We ran optB88-vdW on S substituting for Se in Pd3Se2 in R3 (1 in 14) (remark: doubtful: it includes the strain energy of another functional's geometry) and found that its substitution energy is -0.2 eV. We ran r2SCAN meta-GGA on Fe2P-type Pt2Ge and found that its calculated band gap is 0.0 eV. We ran DFT (PBEsol) on Te substituting for S (next to 2 Al) in AcAlS3 in C2/m, #12 (1 in every 18 substituted) and found that its substitution energy is 2.0 eV. We ran PBEsol+SOC on Al substituting for Fe in Sc2FePt in Fm-3m, #225 (1 in every 8 substituted) (remark: doubtful) and found that its net spin moment of the cell is 2.133 μB. When the (110) surface of IrRh4 in I4/m (4.2 Å film) is calculated with r2SCAN meta-GGA, the mean distance to the nearest neighbour is 2.559 Å, the distance between the film's outermost nuclei is 3.136 Å and the shortest distance between two atoms is 2.550 Å. When a (11-20) slab of Ta3Ru4Al in R-3m, #166 (10.9 Å thick film) is calculated with optB88-vdW (remark: doubtful: it includes the strain energy of another functional's geometry), the surface energy is 2.4 J/m2. When a (100) slab of Ba2HfS2Se2 in I4/mmm, #139 (12.3 Å thick film) is calculated with N12-SX, the electron affinity is 3.2 eV. We ran HSE06 hybrid DFT on a (100) slab of LuAgTe2 in P-42_1m, #113 (10.3 Å thick film) and found that its calculated band gap is 1.4 eV.